Computed values

Calculations on a GdAu(0 1 0) slab (Cmcm, No. 63) with r²SCAN yield an E<sub>surf</sub> of 0.99 J/m^2. Calculations on CaTi(BO<sub>3</sub>)<sub>2</sub> (R-3, No. 148) with HSE yield a heat of formation of -2.93 eV atom⁻¹. Calculations on CoSi4 (I4/mmm) with r²SCAN yield a computed bandgap energy of 0.00 eV. With r²SCAN, we obtain for Ni6AlGe (P4/mmm) a bulk elastic modulus of 209 GPa. With HSE06, on the structure from r2SCAN+U, of the electrons alone, at long wavelengths, we obtain for Nb<sub>4</sub>VO<sub>12</sub> (P1, No. 1) an optical anisotropy Δn of 0.075 and an optical refractive index of 2.228. With r2SCAN+rVV10, we obtain for olivine-type CaMgGeO<sub>4</sub> a largest principal value of the r2SCAN BTE lattice thermal conductivity tensor at 300 K of 8.73 W m⁻¹ K⁻¹. Calculations on Y2HfO5 (Cmcm) with r²SCAN yield a bulk elastic modulus of 153 GPa. Calculations on C14 Laves phase Mg<sub>2</sub>Cu<sub>3</sub>Si with r²SCAN yield an average volume per atom of 14.0 Å³/atom. Calculations on PdSnS (P2<sub>1</sub>3, No. 198) with r²SCAN yield a theoretical density of 7.25 g/cc, an energy relative to competing phases of -31 meV atom⁻¹ and a crystal binding energy relative to isolated atoms of 3.95 eV atom⁻¹. With Boltzmann equation in r2SCAN, we obtain for ordered Mg<sub>0.2</sub>Cd<sub>0.8</sub>O (I-4, No. 82) a ratio of coherence conductivity κ<sub>c</sub> to total lattice thermal conductivity κ<sub>L</sub> at 300 K (BTE with the r2SCAN functional) of 1.93 %, a highest-to-lowest directional ratio of lattice thermal conductivity κ<sub>l</sub> at 300 K obtained by solving the BTE with r2SCAN force constants of 1.26, a lattice thermal conductivity along the least conductive direction at 300 K (BTE, r2SCAN) of 6.60 W m⁻¹ K⁻¹, an average frequency-normalised phonon broadening at 300 K at the r2SCAN level of 1.3 % and a lattice thermal conductivity (κ<sub>xx</sub> + κ<sub>yy</sub> + κ<sub>zz</sub>)/3 at 300 K (r2SCAN, BTE) of 7.75 W m⁻¹ K⁻¹. Calculations on CuCdAlTe<sub>3</sub> (Cm, No. 8) with phonons at Γ and the response to a field (r2SCAN) yield an ε<sub>static</sub> as supplied to AMSET of 10.8 and an effective polar phonon energy of 23 meV. With r2SCAN+rVV10, we obtain for a Rh<sub>2</sub>In<sub>5</sub>(4 0 -3) slab (C2/m, No. 12) an E<sub>surf</sub> of 1.14 J/m^2. Calculations on BeSnP2 (I-42d) with r²SCAN yield a r2SCAN phonon thermal conductivity in the a direction at 300 K from Boltzmann transport theory of 36.88 W m⁻¹ K⁻¹, a r2SCAN lattice thermal conductivity κ<sub>L</sub> in the b direction at 300 K from the phonon Boltzmann equation of 36.88 W m⁻¹ K⁻¹, a κ<sub>L</sub>,c(300 K) from DFT (r2SCAN) + phonon BTE of 32.99 W m⁻¹ K⁻¹, a phonon MFP at 50% of cumulative κ<sub>L</sub> at 300 K from the Boltzmann transport equation with r2SCAN of 437.8 nm, an isotopically pure average lattice thermal conductivity at 300 K (r2SCAN, BTE) of 42.08 W m⁻¹ K⁻¹ and a Γ<sub>4ph</sub>/Γ<sub>total</sub> of heat-carrying phonons (r2SCAN, 300 K) of 6.8 %. With r2SCAN+rVV10, we obtain for BaMgF4 (Cmc21) a heat of formation of -4.08 eV atom⁻¹. With HSE, we obtain for Ag3AuS2 (R-3m) a computed bandgap energy of 2.70 eV. With r2SCAN+rVV10, we obtain for NaTl<sub>3</sub>Te<sub>2</sub> (C2/m, No. 12) a shear elastic modulus of 4 GPa and a tensile modulus of 10 GPa. Calculations on UNi<sub>2</sub>Si<sub>2</sub> (I4/mmm, No. 139) with r²SCAN yield a computed bandgap energy of 0.00 eV. In the lab, it shows a band gap of 0 eV (ThCr2Si2 type, a metal, no gap). Calculations on Bi<sub>2</sub>ZnFe<sub>2</sub>O<sub>8</sub>(OH)<sub>2</sub> (P2<sub>1</sub>/c, No. 14) with PBEsol+DMFT at 600 K with no U on the anions (remark: as a metal, which may be false) yield a daylight transmittance of a 10 nm film of the metal from dynamical mean-field theory of 70 %, a ∫σ<sub>DMFT</sub>(ω)dω/∫σ<sub>band</sub>(ω)dω for ħω below 0.5 eV of 27 %, a solar absorptivity of the planar metal surface from dynamical mean-field theory of 79 %, an α<sub>DMFT</sub>(λ = 633 nm) of 17.0 per μm, a reflectivity at 633 nm (DMFT) of 19 % and a paramagnetic band gap in the DMFT optical calculation of 0.0 eV. Calculations on Co<sub>3</sub>P<sub>6</sub>O<sub>20</sub> (C222<sub>1</sub>, No. 20) with r2SCAN+U yield a theoretical density of 2.78 g/cc and an energy relative to competing phases of 88 meV atom⁻¹. With r2SCAN+rVV10, we obtain for the (201) surface of In3AsS3 (Cm) an E<sub>surf</sub> of 0.55 J/m^2. With r²SCAN, we obtain for ScTi<sub>3</sub>N<sub>4</sub> (I4/mmm, No. 139) a heat of formation of -1.98 eV atom⁻¹. Calculations on Cd<sub>2</sub>ZnSe<sub>2</sub>S (Cmc2<sub>1</sub>, No. 36) with r2SCAN+rVV10 yield a computed Kane parameter E<sub>p</sub> for the transition across the lowest direct bandgap of 3.45 eV. With r²SCAN, we obtain for TbCu₃S₃ (R3̄) a shear elastic modulus of 38 GPa and a tensile modulus of 99 GPa. With r²SCAN, we obtain for Sm<sub>3</sub>Rh<sub>3</sub>Al (Cmcm, No. 63) a shear elastic modulus of 25 GPa and a tensile modulus of 70 GPa.